{"compound": "In3Al2N3P2", "space_group": "Cm, monoclinic", "method": "HSE", "electron effective mass m* [m_e]": 0.14}
{"compound": "Rb2AsPS4", "space_group": "P1, triclinic", "method": "HSE", "E_form [eV/atom]": -0.71}